Calculated properties

CaNiZn4 (Pmma) by DFT-r2SCAN => elastic constant (C11) 87.1 GPa, elastic constant (C12) 68.9 GPa, elastic constant (C13) 54.3 GPa, elastic constant (C22) 103 GPa, elastic constant (C23) 46.5 GPa, elastic constant (C33) 89.0 GPa
Tutton's salt K2Fe(SO4)2·6H2O by r²SCAN+U => elastic constant (C11) 39.0 GPa, elastic constant (C12) 21.8 GPa, elastic constant (C13) 20.4 GPa, elastic constant (C22) 44.5 GPa, elastic constant (C23) 17.4 GPa, elastic constant (C33) 41.9 GPa
Ba2FeSbSe5 (Pnma) by r²SCAN+rVV10 => elastic constant (C44) 28.3 GPa, elastic constant (C55) 15.2 GPa, elastic constant (C66) 14.7 GPa
Ca3PdCu (P2_1/m) by DFT-r2SCAN => elastic constant (C44) 23.7 GPa, elastic constant (C55) 14.8 GPa, elastic constant (C66) 20.7 GPa, elastic constant (C15) -2.6 GPa, elastic constant (C25) 4.4 GPa, elastic constant (C35) -5.6 GPa
Sr4VMoO8 (C2/m) by r²SCAN+U => elastic constant (C44) 69.9 GPa, elastic constant (C55) 102 GPa, elastic constant (C66) 69.4 GPa, elastic constant (C15) 1.0 GPa, elastic constant (C25) -1.7 GPa, elastic constant (C35) 1.4 GPa
Sr2PdGe2 (C2/m) by DFT-r2SCAN => elastic constant (C11) 68.5 GPa, elastic constant (C12) 38.9 GPa, elastic constant (C13) 29.8 GPa, elastic constant (C22) 87.7 GPa, elastic constant (C23) 41.9 GPa, elastic constant (C33) 91.5 GPa
YRu2Al10 (Cmcm) by DFT-r2SCAN => elastic constant (C11) 234 GPa, elastic constant (C12) 60.8 GPa, elastic constant (C13) 68.8 GPa, elastic constant (C22) 269 GPa, elastic constant (C23) 61.4 GPa, elastic constant (C33) 230 GPa
ZrIrCuAl (F-43m) by DFT-r2SCAN => elastic constant (C11) 216 GPa, elastic constant (C12) 158 GPa, elastic constant (C44) 42.7 GPa
ordered Hf0.25Zr0.75Sb (R3) by DFT-r2SCAN => elastic constant (C11) 190 GPa, elastic constant (C12) 69.2 GPa, elastic constant (C13) 76.8 GPa, elastic constant (C33) 182 GPa, elastic constant (C44) 70.0 GPa, elastic constant (C14) 13.8 GPa
Ba2BiInS5 (Cmc2_1) by r²SCAN+rVV10 => elastic constant (C11) 94.9 GPa, elastic constant (C12) 29.3 GPa, elastic constant (C13) 38.5 GPa, elastic constant (C22) 62.9 GPa, elastic constant (C23) 33.5 GPa, elastic constant (C33) 61.4 GPa
AlVO4 (C2/m) by DFT-r2SCAN => elastic constant (C44) 79.4 GPa, elastic constant (C55) 81.7 GPa, elastic constant (C66) 86.6 GPa, elastic constant (C15) 2.3 GPa, elastic constant (C25) -11.9 GPa, elastic constant (C35) 11.7 GPa
CaAlO(BO3) (Ccc2) by DFT-r2SCAN => elastic constant (C44) 14.0 GPa, elastic constant (C55) 43.0 GPa, elastic constant (C66) 31.1 GPa